First-principles data

GeSe (amorphous), reaction Ge-Ge + H2 → Ge-H + H-Ge of one molecule with one Ge-Ge bond, at one 2.55 Å bond picked as typical, with the attacked Ge bonded to 2 Se and 2 Ge, and the leaving Ge to 3 Se and 1 Ge at angles of 105°, 115° and 132° to the bond | r2SCAN+rVV10 (remark: barely checked against measurements; a learned potential made the glass; other bonds change too; probably about 0.2 eV too low, to judge by coupled cluster on molecules; includes a lasting rearrangement of the glass; a higher saddle may lie on the way) | transition state energy ETS (referenced to the free gas and pristine glass) 1.58 eV
amorphous WO3, reaction W-O + H2O → W-OH + H-O of one molecule with one W-O bond, at one 1.83 Å bond picked as typical, with the attacked W bonded to 6 O, and the leaving O to 2 W at an angle of 112° to the bond | rev-vdW-DF2 on r2SCAN+rVV10 geometries (remark: barely checked against measurements; a learned potential made the glass; its cells are open ones, with large voids; probably about 0.2 eV too low, to judge by coupled cluster on molecules; the search is unsure in glasses with a metal; the attacked bond doesn't fully break) | transition state energy ETS (referenced to the free gas and pristine glass) 0.46 eV
germanium (100)-(2×1) with a single hydrogen on each dimer atom, etch step (*Ge)2(*GeH)GeCl + Cl(g) → (*Ge)2GeCl2 + *GeH• (Cl• breaking the Ge-Ge dimer bond), 1.28 nm² cell | rev-vdW-DF2//r2SCAN+rVV10 (remark: r2SCAN+rVV10 missed its lab check on barriers; a barrierless path may exist; a lower path may exist; its electronic state is in doubt; semilocal DFT tends to lower or remove radicals' barriers; the etchant has already bound at the start; the saddle may be that of another motion; without the halogen atom's spin-orbit coupling) | ETS − E_separated reactants -1.73 eV
InGaZnO₄ (amorphous), reaction Zn-O + H2 → Zn-H + H-O of one molecule with one Zn-O bond, at one 1.99 Å bond picked for a low product, with the attacked Zn bonded to 4 O, and the leaving O to 1 Ga, 1 Zn and 1 In at angles of 100° and 116° to the bond | r2SCAN+rVV10 (remark: barely checked against measurements; a learned potential made the glass; other bonds change too; probably about 0.2 eV too low, to judge by coupled cluster on molecules; the search is unsure in glasses with a metal; reducing the cations instead may be far more favourable; includes a lasting rearrangement of the glass) | transition state energy ETS (referenced to the free gas and pristine glass) 1.25 eV
(0001)-oriented α-Al₂O₃ with a hydroxylated surface, 15.3 bridge-bonded OH per nm², reaction O-AlEt2* + O3 → O-AlEt(CH2CH2-OOOH)* (oxidant's insertion; following O-H* + AlEt3 → O-AlEt2* + C2H6; the grafted Al is bonded to one O and one OH of the surface), 1.37 nm² cell | HSE06-D3(BJ)//r2SCAN+rVV10 (remark: not checked against measurements; a barrierless path may exist; a lower path may exist; one determinant describes ozone poorly) | ETS − E(separated reactants) -0.05 eV | barrier for the reverse reaction 2.27 eV
dried amorphous SiO2, with strained, exposed Si and 1.4 free OH per nm², reaction O-H* + SiH3(NiPr2) → O-SiH3* + HNiPr2 (first ligand exchange), 1.45 nm² cell | rev-vdW-DF2//r2SCAN+rVV10 (remark: r2SCAN+rVV10 missed its lab check on barriers; one patch of a glass that a learned potential made) | barrier height measured from the separated reactants -0.67 eV | activation barrier for the reverse reaction, starting from the adsorbed products 0.74 eV | overall energy barrier including desorption (largest rise from any state to a subsequent one) 0.64 eV
amorphous GeS2, reaction Ge-S + NH3 → Ge-NH2 + H-S of one molecule with one Ge-S bond, mean over 3 typical bonds | rev-vdW-DF2 on r2SCAN+rVV10 geometries (remark: barely checked against measurements; a learned potential made the glass; probably about 0.2 eV too low, to judge by coupled cluster on molecules; at some sites a higher saddle may lie on the way) | transition state energy ETS (referenced to the free gas and pristine glass) 1.00 eV
Si(100) (2×1) surface with two H per dimer, one on each dimer atom, reaction Si-H* + Co(iPr-amd)2 → Si-Co(iPr-amd)* + HiPr-amd (ligand exchange on a hydrogen-ended surface; iPr-amd = N,N'-diisopropylacetamidinato), 1.18 nm² cell | HSE06-D3(BJ)//r2SCAN+rVV10 (remark: not checked against measurements; a structure isn't fully relaxed; crowded by its periodic images) | ETS − E(separated reactants) -0.29 eV
Si₄₀O₇₀ model of amorphous SiOₓ with x = 1.75, reaction Si-Si + NH3 → Si-NH2 + H-Si of one molecule with one Si-Si bond, mean over 3 typical bonds | rev-vdW-DF2 on r2SCAN+rVV10 geometries (remark: barely checked against measurements; the glass is a bond-switching model; probably about 0.2 eV too low, to judge by coupled cluster on molecules; many such bonds gave no path; at some sites the search may have missed a lower form) | transition state energy ETS (referenced to the free gas and pristine glass) 2.82 eV
silicon-rich amorphous SiN:H network in which H makes up 13% of the atoms (Si₅₂N₅₆H₁₆ cell), reaction Si-Si + H2 → Si-H + H-Si of one molecule with one Si-Si bond, mean over 3 typical bonds | rev-vdW-DF2 on r2SCAN+rVV10 geometries (remark: barely checked against measurements; the glass is a bond-switching model; probably about 0.2 eV too low, to judge by coupled cluster on molecules; at some sites a higher saddle may lie on the way) | transition state energy ETS (referenced to the free gas and pristine glass) 2.38 eV | transition-state energy above the molecule's lowest state beside the bond 1.89 eV
Y₂O₃ (amorphous), reaction Y-O + NH3 → Y-NH2 + H-O of one molecule with one Y-O bond, mean over 3 typical bonds | rev-vdW-DF2 on r2SCAN+rVV10 geometries (remark: barely checked against measurements; a learned potential made the glass; probably about 0.2 eV too low, to judge by coupled cluster on molecules; the search is unsure in glasses with a metal; many such bonds gave no path; at some sites the attacked bond doesn't fully break; at some sites it includes a lasting rearrangement of the glass) | transition state energy ETS (referenced to the free gas and pristine glass) 1.78 eV
HfO₂ (amorphous), reaction Hf-O + H2S → Hf-SH + H-O of one molecule with one Hf-O bond, lowest found in a search over such bonds | r2SCAN+rVV10 (remark: barely checked against measurements; a learned potential made the glass; probably about 0.2 eV too low, to judge by coupled cluster on molecules; the search is unsure in glasses with a metal; the molecule may have easier ways to react; the attacked bond doesn't fully break; a higher saddle may lie on the way) | transition state energy ETS (referenced to the free gas and pristine glass) 1.21 eV
amorphous HfAl2O5, reaction Al-O + H2 → Al-H + H-O of one molecule with one Al-O bond, at one 1.79 Å bond picked as typical, with the attacked Al bonded to 4 O, and the leaving O to 1 Al and 2 Hf at angles of 120° and 128° to the bond | r2SCAN on r2SCAN+rVV10 geometries (remark: barely checked against measurements; a learned potential made the glass; other bonds change too; probably about 0.2 eV too low, to judge by coupled cluster on molecules; the search is unsure in glasses with a metal; the attacked bond doesn't fully break) | transition state energy ETS (referenced to the free gas and pristine glass) 2.65 eV | transition-state energy above the molecule's lowest state beside the bond 2.29 eV
HfSiO₄ (amorphous), reaction Hf-O + H2S → Hf-SH + H-O of one molecule with one Hf-O bond, lowest found in a search over such bonds | PBE0-D3(BJ) on r2SCAN+rVV10 geometries (remark: barely checked against measurements; a learned potential made the glass; probably about 0.2 eV too low, to judge by coupled cluster on molecules; the search is unsure in glasses with a metal; the attacked bond doesn't fully break; a higher saddle may lie on the way) | transition state energy ETS (referenced to the free gas and pristine glass) -0.37 eV
LaAlO₃ (amorphous), reaction Al-O + NH3 → Al-NH2 + H-O of one molecule with one Al-O bond, mean over 3 typical bonds | r2SCAN on r2SCAN+rVV10 geometries (remark: barely checked against measurements; a learned potential made the glass; probably about 0.2 eV too low, to judge by coupled cluster on molecules; the search is unsure in glasses with a metal; at some sites the attacked bond doesn't fully break; at some sites it includes a lasting rearrangement of the glass) | transition state energy ETS (referenced to the free gas and pristine glass) 2.39 eV
OSG (SiCOH) with one methyl group per three Si atoms (modeled as Si₃₀C₁₀O₅₅H₃₀), reaction Si-O + H2S → Si-SH + H-O of one molecule with one Si-O bond, mean over 3 typical bonds | PBE0-D3(BJ) on r2SCAN+rVV10 geometries (remark: barely checked against measurements; the glass is a bond-switching model; probably about 0.2 eV too low, to judge by coupled cluster on molecules; at some sites the attacked bond doesn't fully break) | transition state energy ETS (referenced to the free gas and pristine glass) 2.04 eV | transition-state energy above the molecule's lowest state beside the bond 2.34 eV
Hf₂Si₂O₅N₂ (amorphous), reaction Hf-N + H2 → Hf-H + H-N of one molecule with one Hf-N bond, mean over 3 typical bonds | PBE0-D3(BJ) on r2SCAN+rVV10 geometries (remark: barely checked against measurements; a learned potential made the glass; probably about 0.2 eV too low, to judge by coupled cluster on molecules; the search is unsure in glasses with a metal; at some sites the attacked bond doesn't fully break; at some sites the product is barely a minimum; at some sites a higher saddle may lie on the way; at some sites it includes a lasting rearrangement of the glass) | transition state energy ETS (referenced to the free gas and pristine glass) 1.92 eV
hydrogenated amorphous silicon, with 10% H (modelled as H12Si108), reaction Si-H + NH3 → Si-NH2 + H2 of one molecule with one Si-H bond, lowest found in a search over such bonds | r2SCAN+rVV10 (remark: barely checked against measurements; a learned potential made the glass; some cells of the glass have a lower form; probably about 0.2 eV too low, to judge by coupled cluster on molecules) | transition state energy ETS (referenced to the free gas and pristine glass) 0.68 eV
a-SiOCN containing 11 at.% H (Si₄₀O₄₀N₁₈C₁₀H₁₄ cell), reaction Si-C + HCl → Si-Cl + H-C of one molecule with one Si-C bond, mean over 3 typical bonds | r2SCAN on r2SCAN+rVV10 geometries (remark: barely checked against measurements; the glass is a bond-switching model; probably about 0.2 eV too low, to judge by coupled cluster on molecules; many such bonds gave no path; at some sites a higher saddle may lie on the way) | transition state energy ETS (referenced to the free gas and pristine glass) 1.96 eV | transition-state energy above the molecule's lowest state beside the bond 2.14 eV
a-C:H (36 at.% H, C₉₆H₅₄), reaction C-C + HBr → C-Br + H-C of one molecule with one C-C bond, lowest found in a search over such bonds | r2SCAN+rVV10 (remark: barely checked against measurements; the glass is a bond-switching model; probably about 0.2 eV too low, to judge by coupled cluster on molecules; the molecule may have easier ways to react) | transition state energy ETS (referenced to the free gas and pristine glass) 0.23 eV
borophosphosilicate glass (Si₂₈B₆P₄O₇₅, B:P:Si = 3:2:14), reaction Si-O + H2S → Si-SH + H-O of one molecule with one Si-O bond, at one 1.6 Å bond picked for a low product, with the attacked Si bonded to 4 O, and the leaving O to 1 B and 1 Si at an angle of 140° to the bond | r2SCAN on r2SCAN+rVV10 geometries (remark: barely checked against measurements; the glass is a bond-switching model; probably about 0.2 eV too low, to judge by coupled cluster on molecules) | transition state energy ETS (referenced to the free gas and pristine glass) 2.36 eV | transition-state energy above the molecule's lowest state beside the bond 2.42 eV
Si₄₄O₆₆ model of amorphous SiOₓ with x = 1.5, reaction Si-O + H2 → Si-H + H-O of one molecule with one Si-O bond, mean over 3 typical bonds | r2SCAN+rVV10 (remark: barely checked against measurements; the glass is a bond-switching model; probably about 0.2 eV too low, to judge by coupled cluster on molecules; at some sites the attacked bond doesn't fully break; at some sites a higher saddle may lie on the way) | transition state energy ETS (referenced to the free gas and pristine glass) 2.65 eV | transition-state energy above the molecule's lowest state beside the bond 2.63 eV
non-crystalline SiCN hydrogenated to 21 at.% H (cell formula Si₄₆N₃₂C₂₆H₂₈), reaction Si-N + H2 → Si-H + H-N of one molecule with one Si-N bond, at one 1.79 Å bond picked as typical, with the attacked Si bonded to 4 N, and the leaving N to 3 Si at angles of 115° and 124° to the bond | r2SCAN+rVV10 (remark: barely checked against measurements; the glass is a bond-switching model; this glass's gap and easiest reactions may be those of defects; probably about 0.2 eV too low, to judge by coupled cluster on molecules) | transition state energy ETS (referenced to the free gas and pristine glass) 2.42 eV | transition-state energy above the molecule's lowest state beside the bond 1.96 eV
ZrSiO₄ (amorphous), reaction Zr-O + NH3 → Zr-NH2 + H-O of one molecule with one Zr-O bond, lowest found in a search over such bonds | rev-vdW-DF2 on r2SCAN+rVV10 geometries (remark: barely checked against measurements; a learned potential made the glass; probably about 0.2 eV too low, to judge by coupled cluster on molecules; the search is unsure in glasses with a metal; the attacked bond doesn't fully break) | transition state energy ETS (referenced to the free gas and pristine glass) 0.24 eV
SiO₂ glass with six Si atoms per OH group (represented by Si₃₆O₇₅H₆), reaction Si-OH + H2S → Si-SH + H2O of one molecule with one Si-OH bond, at one 1.62 Å bond picked as typical, with the attacked Si bonded to 4 O, and the leaving O to 1 H and 1 Si at an angle of 114° to the bond | PBE0-D3(BJ) on r2SCAN+rVV10 geometries (remark: barely checked against measurements; the glass is a bond-switching model; probably about 0.2 eV too low, to judge by coupled cluster on molecules; the highest of 2 saddles) | transition state energy ETS (referenced to the free gas and pristine glass) 1.36 eV | transition-state energy above the molecule's lowest state beside the bond 1.86 eV
organosilica glass (SiCOH) with equimolar CH3 and Si (model composition Si₂₂C₂₂O₃₃H₆₆), reaction Si-O + H2S → Si-SH + H-O of one molecule with one Si-O bond, at one 1.64 Å bond picked for a low transition state, with the attacked Si bonded to 3 O and 1 C, and the leaving O to 2 Si at an angle of 127° to the bond | PBE0-D3(BJ) on r2SCAN+rVV10 geometries (remark: barely checked against measurements; the glass is a bond-switching model; probably about 0.2 eV too low, to judge by coupled cluster on molecules) | transition state energy ETS (referenced to the free gas and pristine glass) 1.27 eV | transition-state energy above the molecule's lowest state beside the bond 1.74 eV
amorphous Si2N2O, reaction Si-O + CH3OH → Si-OCH3 + H-O of one molecule with one Si-O bond, at one 1.63 Å bond picked for a low transition state, with the attacked Si bonded to 3 O and 1 N, and the leaving O to 2 Si at an angle of 122° to the bond | PBE0-D3(BJ) on r2SCAN+rVV10 geometries (remark: barely checked against measurements; a learned potential made the glass; probably about 0.2 eV too low, to judge by coupled cluster on molecules; the attacked bond doesn't fully break) | transition state energy ETS (referenced to the free gas and pristine glass) -0.08 eV | transition-state energy above the molecule's lowest state beside the bond 0.57 eV
amorphous As2Se3, reaction As-Se + HF → As-F + H-Se of one molecule with one As-Se bond, at one 2.41 Å bond picked for a low transition state, with the attacked As bonded to 3 Se, and the leaving Se to 2 As at an angle of 89° to the bond | r2SCAN on r2SCAN+rVV10 geometries (remark: barely checked against measurements; a learned potential made the glass; probably about 0.2 eV too low, to judge by coupled cluster on molecules) | transition state energy ETS (referenced to the free gas and pristine glass) 0.71 eV | transition-state energy above the molecule's lowest state beside the bond 1.03 eV
a-Si₃N₄ with 4.3 NH₂/nm² and 4.3 NH/nm², etch step (*N)2(*NH)SiF + HCl(g) → (*N)(*NH)SiClF + *NH (HCl breaking the Si-N back bond (to *N)), at the Si that starts bonded to F at 1.61, N at 1.70, N at 1.78 and N at 1.82 Å, whose 1.78 Å bond breaks, 1.16 nm² cell | rev-vdW-DF2//r2SCAN+rVV10 (remark: r2SCAN+rVV10 missed its lab check on barriers; a higher saddle may lie on the way; its edge-sharing tetrahedra may be unusually reactive; one patch of a glass that a learned potential made; one site of one small amorphous model; the saddle covers only part of the step; the surface is metastable, as it has a lower form) | energy of the transition state with respect to the infinitely separated reactants 0.35 eV | reverse activation barrier 1.03 eV
GeO₂ (amorphous), reaction Ge-O + HBr → Ge-Br + H-O of one molecule with one Ge-O bond, at one 1.74 Å bond picked as typical, with the attacked Ge bonded to 4 O, and the leaving O to 2 Ge at an angle of 127° to the bond | r2SCAN+rVV10 (remark: barely checked against measurements; a learned potential made the glass; probably about 0.2 eV too low, to judge by coupled cluster on molecules; the attacked bond doesn't fully break; a higher saddle may lie on the way) | transition state energy ETS (referenced to the free gas and pristine glass) 0.61 eV | transition-state energy above the molecule's lowest state beside the bond 1.08 eV
Mo(110), with half a layer of O in threefold hollows (2×1), reaction MoO2Cl2 → MoO2Cl* + Cl* (dissociative adsorption), 1.12 nm² cell | rev-vdW-DF2//r2SCAN+rVV10 (remark: r2SCAN+rVV10 missed its lab check on barriers; a lower path may exist; its electronic state is in doubt; other bonds change too; the path was followed in a higher electronic state) | ETS − E(separated reactants) -1.70 eV | barrier for the reverse reaction 0.44 eV
GeSe₂ (amorphous), reaction Ge-Se + H2S → Ge-SH + H-Se of one molecule with one Ge-Se bond, at one 2.38 Å bond picked for a low product, with the attacked Ge bonded to 4 Se, and the leaving Se to 2 Ge at an angle of 81° to the bond | r2SCAN+rVV10 (remark: barely checked against measurements; a learned potential made the glass; probably about 0.2 eV too low, to judge by coupled cluster on molecules) | transition state energy ETS (referenced to the free gas and pristine glass) 0.84 eV | transition-state energy above the molecule's lowest state beside the bond 1.26 eV